Computed values

When the reaction [Cu(H2O)6]²⁺ + C4H5NO4²⁻ ⇌ [Cu(C4H5NO4)(H2O)3] + 3 H2O in aqueous solution (ligand, in any protonation state: iminodiacetate) is calculated with PBE0-D3(BJ)/SMD//B3LYP-D4 with 12 explicit outer waters (remark: the same calculation in ωB97M-V/SMD missed its lab check; the method's mean absolute error on like measurements is 2.2 log units; a structure keeps a stray imaginary mode), the binding constant expressed as log10 K at 25 °C is 18.0.

We ran LC-ωPBE-D3(BJ)/SMD//B3LYP-D4 with no outer waters on the aqueous equilibrium [Cu(H2O)4]⁺ + C3H4N2 ⇌ [Cu(C3H4N2)(H2O)3]⁺ + H2O (ligand, in any protonation state: pyrazole) (remark: the same calculation in ωB97M-V/SMD missed its lab check; the method's mean absolute error on like measurements is 8.8 log units) and found that its binding constant expressed as log10 K at 25 °C is 6.0.

We ran DLPNO-CCSD(T)/CBS//B3LYP-D4 plus ωB97M-V/SMD solvation with no outer waters on the ligand-exchange reaction [Cu(H2O)4]⁺ + NH3 → [Cu(NH3)(H2O)2]⁺ + 2 H2O in aqueous solution (remark: the same calculation in ωB97M-V/SMD missed its lab check; the method's mean absolute error on like measurements is 9.5 log units) and found that its binding constant expressed as log10 K at 25 °C is 11.9.

We ran ωB97M-V/SMD//B3LYP-D4 with 12 explicit outer waters on the reaction [CrCl2(H2O)4]⁺ + Cl⁻ ⇌ [CrCl3(H2O)3] + H2O in aqueous solution (remark: this method missed its lab check; the method's mean absolute error on like measurements is 1.8 log units) and found that its binding constant expressed as log10 K at 25 °C is -4.0 and its standard-state reaction Gibbs free energy (25 °C) is 22.8 kJ/mol.

We ran ωB97M-V/SMD//B3LYP-D4 with 12 explicit outer waters plus a DLPNO-CCSD(T) correction found without them on the aqueous-phase ligand substitution [Sn(H2O)5]²⁺ + Cl⁻ → [SnCl(H2O)3]⁺ + 2 H2O (remark: the same calculation in ωB97M-V/SMD missed its lab check; the method's mean absolute error on like measurements is 2.3 log units) and found that its binding constant expressed as log10 K at 25 °C is 0.7.

When the aqueous equilibrium [Zn(H2O)6]²⁺ + C8H4O4²⁻ ⇌ [Zn(C8H4O4)(H2O)5] + H2O (ligand, in any protonation state: phthalate) is calculated with ωB97M-V/SMD//B3LYP-D4 with 12 explicit outer waters (remark: this method missed its lab check; the method's mean absolute error on like measurements is 1.8 log units), the binding constant expressed as log10 K at 25 °C is 4.7 and the standard-state reaction Gibbs free energy (25 °C) is -26.7 kJ/mol.

We ran DLPNO-CCSD(T)/CBS//B3LYP-D4 plus ωB97M-V/SMD solvation with no outer waters on the reaction [Pt(H2O)4]²⁺ + C2H7NO ⇌ [Pt(C2H7NO)(H2O)2]²⁺ + 2 H2O in aqueous solution (ligand, in any protonation state: ethanolamine) (remark: the same calculation in ωB97M-V/SMD missed its lab check; the method's mean absolute error on like measurements is 9.5 log units) and found that its binding constant expressed as log10 K at 25 °C is 20.7.

When the aqueous equilibrium [CdCl(H2O)5]⁺ + Cl⁻ ⇌ [CdCl2(H2O)4] + H2O is calculated with r2SCAN-D4/SMD//B3LYP-D4 with no outer waters (remark: the same calculation in ωB97M-V/SMD missed its lab check; the method's mean absolute error on like measurements is 8.8 log units), the binding constant expressed as log10 K at 25 °C is 8.6.

We ran PBE0-D3(BJ)/SMD//B3LYP-D4 with no outer waters on the aqueous equilibrium [Ni(H2O)6]²⁺ + C3H5NO2S²⁻ ⇌ [Ni(C3H5NO2S)(H2O)3] + 3 H2O (ligand, in any protonation state: L-cysteinate) (remark: the same calculation in ωB97M-V/SMD missed its lab check; the method's mean absolute error on like measurements is 8.8 log units) and found that its binding constant expressed as log10 K at 25 °C is 30.0.

When [Cu(H2O)4]⁺(aq) + C3H3NS(aq) ⇌ [Cu(C3H3NS)(H2O)3]⁺(aq) + H2O (ligand, in any protonation state: thiazole) is calculated with r2SCAN-D4/SMD//B3LYP-D4 with no outer waters (remark: the same calculation in ωB97M-V/SMD missed its lab check; the method's mean absolute error on like measurements is 8.8 log units), the binding constant expressed as log10 K at 25 °C is 5.5.

When the aqueous equilibrium [Zn(H2O)6]²⁺ + S2O3²⁻ ⇌ [Zn(S2O3)(H2O)5] + H2O (ligand, in any protonation state: thiosulfate) is calculated with ωB97M-V/SMD//B3LYP-D4 with no outer waters (remark: this method missed its lab check; the method's mean absolute error on like measurements is 8.1 log units), the binding constant expressed as log10 K at 25 °C is 10.4 and the standard-state reaction Gibbs free energy (25 °C) is -59.2 kJ/mol.

We ran LC-ωPBE-D3(BJ)/SMD//B3LYP-D4 with no outer waters on the aqueous equilibrium [Ni(H2O)6]²⁺ + C7H3NO4²⁻ ⇌ [Ni(C7H3NO4)(H2O)3] + 3 H2O (ligand, in any protonation state: dipicolinate) (remark: the same calculation in ωB97M-V/SMD missed its lab check; the method's mean absolute error on like measurements is 8.8 log units) and found that its binding constant expressed as log10 K at 25 °C is 22.0.